formula; space group; case; method; remark; result
CeSnO4; P4/mmm, no. 123; -4.5% biaxial strain in the (001) plane; r2SCAN+D3(BJ)-ATM; -; theoretical E_g^dir 1.705 eV
PtGaAgZn; P4mm, no. 99; -; r2SCAN; -; enthalpy of formation -0.14 eV/atom
PtNiCuAl3; P3m1; +1.2% uniaxial strain along [1-100]; PBEsol; doubtful; strain-induced change in total energy 0.383 meV per atom
Cu2NiCo; P4/mmm, no. 123; -; LDA; -; "N(E) within ~0.2 eV of E_F 1.491 states/eV per atom; mean carrier speed at the Fermi energy 1.957 10⁵ m/s; spin polarisation near the Fermi level -72.34 %; highest spin moment of any atom 1.355 μ_B"
YScIn2N4; Pmm2; -1% uniaxial strain along [001]; GW (G0W0@HSE06); -; theoretical E_g^dir 2.757 eV
YNbN2; P6_3/mmc, no. 194; -; PBEsol; -; min. optical phonon freq. at Γ (imag. as negative) 117.4 cm⁻¹
AcAg2BS4; I222, no. 23; -1.2% uniaxial strain along [100]; r2SCAN; without LO-TO splitting; highest phonon wavenumber at q = 0 (without LO–TO splitting) 620 cm⁻¹
GaB4P4Sb; Imm2, no. 44; -; PBEsol; -; "speed of sound (shear waves, polycrystal) 4.956 km s⁻¹; Debye temperature Θ_D from the average sound velocity 671.7 K"